{"formula": "Ga2Se2Te", "sg": "Cc", "case": "Te_{Ga} (q = 0) (next to 3 Se and 1 Te), 40-atom host supercell, chemical potentials taken from the elemental phases", "xc": "r2SCAN meta-GGA", "remark": "doubtful: it includes the strain energy of another functional's geometry", "E_form [eV]": 2.92}